[PBEsol+D3(BJ)] La5Si2Te in Fmmm, neutral Te vacancy, 32-atom cell, from the pure elements (remark: doubtful: it includes the strain energy of another functional's geometry): formation energy = 4.60 eV
[LDA] SrPdSb in I41md, neutral Sr vacancy, 30-atom cell, from the pure elements (remark: doubtful: it includes the strain energy of another functional's geometry): formation energy = 4.62 eV
[r²SCAN+SOC] Ta4SiC2 in No. 63, neutral hydrogen interstitial defect, 42-atom cell, from the pure elements: formation energy = 0.46 eV
[PET-MAD-S 1.6 (machine-learned potential)] TiNbWN3 in P-6, neutral Ti vacancy, 36-atom cell, from the pure elements: formation energy = 3.72 eV
[HSE06] Pb7S5Se2 in P-1, neutral Pb interstitial, 28-atom cell, from the pure elements (remark: doubtful: it includes the strain energy of another functional's geometry): formation energy = 2.67 eV
[HSE06] TaMnB4 in No. 191, neutral boron on the manganese site, 48-atom cell, from the pure elements (remark: doubtful: it includes the strain energy of another functional's geometry): formation energy = 3.83 eV
[PET-OMat-S (machine-learned potential)] La10Sn4O3 in I4/mmm, neutral La vacancy (site 3 of 4), 34-atom cell, from the pure elements: formation energy = 2.13 eV
[AM05] ZrRu6P4 in P-6m2, neutral Ru vacancy (4-fold site), 33-atom cell, from the pure elements (remark: doubtful: it includes the strain energy of another functional's geometry): formation energy = 1.82 eV
[r2SCAN] Ga3Al3N5As in No. 156, neutral vacancy on the aluminum sublattice (site 3 of 3), 48-atom cell, from the pure elements (remark: doubtful): formation energy = -1.43 eV
[r2SCAN] Ga6P4AsSb in P3m1, neutral As-on-P antisite (site 3 of 4), 36-atom cell, from the pure elements: formation energy = 0.09 eV
[HSE06+D3(BJ)] Hf2Sn2S5Se3 in No. 156, neutral vacancy on the sulfur sublattice (site 5 of 5), 48-atom cell, from the pure elements (remark: doubtful: it includes the strain energy of another functional's geometry): formation energy = 5.02 eV
[MS-B86bl] MoBiF6 in No. 148, neutral bismuth on the molybdenum site, 32-atom cell, from the pure elements (remark: doubtful: it includes the strain energy of another functional's geometry): formation energy = 0.22 eV
[SevenNet-0 (machine-learned potential)] In7PAs4Sb2 in R3m, neutral As-on-In antisite (site 3 of 7), 42-atom cell, from the pure elements: formation energy = 0.45 eV
[PBEsol] layered LiRhO2 in R-3m, neutral Rh vacancy, 28-atom cell, from the pure elements: formation energy = 0.48 eV
[LDA] RhCoZnGa in No. 216, neutral gallium on the rhodium site, 32-atom cell, from the pure elements (remark: doubtful: it includes the strain energy of another functional's geometry): formation energy = 1.36 eV
[r2SCAN] MgCrF6 in No. 149, neutral fluorine self-interstitial, 24-atom cell, from the pure elements: formation energy = 1.62 eV
[PET-OMAD-S (machine-learned potential)] Pb3Sn3SeTe5 in No. 10, neutral vacancy on the tin sublattice (next to 1 Se and 5 Te), 24-atom cell, from the pure elements: formation energy = 0.88 eV
[HSE06] Ti4GaAlN2 in P-6m2, neutral Ti vacancy (site 2 of 2), 32-atom cell, from the pure elements (remark: doubtful: it includes the strain energy of another functional's geometry): formation energy = 3.33 eV
[PET-OMAD-S (machine-learned potential)] Pb7S2Se3Te2 in No. 2, neutral lithium interstitial defect, 28-atom cell, from the pure elements: formation energy = -0.80 eV
[mBEEF] K2NaBi in P63/mmc, neutral Bi vacancy, 32-atom cell, from the pure elements (remark: doubtful: it includes the strain energy of another functional's geometry): formation energy = 2.86 eV
[N12] Ca3Pt6B2Si in No. 12, neutral vacancy on the calcium sublattice (20-fold site), 36-atom cell, from the pure elements (remark: doubtful: it includes the strain energy of another functional's geometry): formation energy = 2.19 eV
[HSE06] BaCa2LaAg4 in No. 166, neutral lanthanum on the calcium site, 32-atom cell, from the pure elements (remark: doubtful: it includes the strain energy of another functional's geometry): formation energy = 0.20 eV
[PBEsol] Pt9Zn2In in P4/mmm, neutral Pt vacancy (site 2 of 4), 24-atom cell, from the pure elements: formation energy = 1.48 eV
[GAM] Ir (iridium) in No. 12, neutral vacancy (site 2 of 2), 27-atom cell, from the pure elements (remark: doubtful: it includes the strain energy of another functional's geometry): formation energy = 2.39 eV